First-principles data

When NbO2 (Immm) is calculated with DFT (r2SCAN), the ΔEf is -2.8 eV atom⁻¹. In experiments on NbO2 (I41/a), the formation enthalpy is -796.2 kJ/mol (298 K). When USi2B2 (I4/mmm, No. 139) is calculated with DFT (r2SCAN), the volume per atom is 13 Å³/atom. We ran r²SCAN+U on the iron titanium oxide Fe5Ti3O14 (Cm, No. 8) and found that its volume per atom is 11 Å³/atom. When Sb2O3 (antimony sesquioxide) (Iba2, No. 45) is calculated with r²SCAN+rVV10, the ΔEf is -1.4 eV atom⁻¹. In the lab, Sb4O6 (solid I) shows a formation enthalpy of -1417.1 kJ/mol (298 K). When Rb2CdCl4 (rubidium tetrachlorocadmate) (I4/mmm, No. 139) is calculated with hybrid DFT (HSE06), the calculated lowest direct bandgap is 5.00 eV. We ran DFT (PBE) on Sc2Co3Sb2 (R3m) and found that its calculated density is 7.36 g/cm^3, its energy above the lowest-energy combination of other phases is 9 meV/atom, its cohesive energy is 4.63 eV atom⁻¹ and its electronic density of states at the Fermi level N(EF) is 0.55 per eV per atom. We ran r²SCAN+rVV10 on ordered CeSb0.5As0.5 (R-3m, No. 166) and found that its volume per atom is 31 Å³/atom. We ran r²SCAN+rVV10 on BaPtC2 (P4/nmm) and found that its volume per atom is 22 Å³/atom. We ran DFT (r2SCAN) on the magnesium cobalt silicide MgCoSi (Cmcm, No. 63) and found that its calculated VBM–CBM gap is 0.0 eV. We ran DFT (r2SCAN) on Y2V2O3Se2 (I4/mmm, No. 139) and found that its ΔEf is -2.6 eV atom⁻¹. When the barium magnesium antimonide Ba3Mg3Sb4 (I-43d, No. 220) is calculated with r²SCAN+rVV10, the net magnetization is 0.0 Bohr magnetons per atom. We ran r²SCAN+rVV10 on KSn2I5 (I4/mcm) and found that its ΔEf is -0.8 eV atom⁻¹. We ran DFT (PBE) on intermetallic Y2Ni17 (C2/m, No. 12) and found that its max. atomic moment is 0.55 μ_B, its μ0M is 0.34 T, its abs(P(EF)) is 68 % and its magnetic energy difference ΔE = E_other − EFM (lowest-energy other order) is 15 meV per magnetic atom. As measured, Y2Ni17 (P63/mmc) has a saturation moment per atom of 0.242 μB (magnetic measurement). When SrLa2Cu2O6 (I4/mmm) (double counting: following, kelvin: 600) is calculated with PBEsol+DMFT at 600 K, paramagnetic, the largest PM-state long-lived site magnetic moment along one axis calculated with DMFT is 0.8 μ_B and the maximum DMFT instantaneous local moment √⟨m_z²⟩ is 0.92 μ_B. We ran r²SCAN+rVV10 on CsC7P (C2/m, No. 12) and found that its calculated density is 3.06 g/cm^3, its energy above the lowest-energy combination of other phases is 103 meV/atom, its cohesive energy is 6.52 eV atom⁻¹ and its electronic density of states at the Fermi level N(EF) is 0.03 per eV per atom. When Ni2AlSbO6 (R3, No. 146) is calculated with r²SCAN+U, the calculated VBM–CBM gap is 2.9 eV.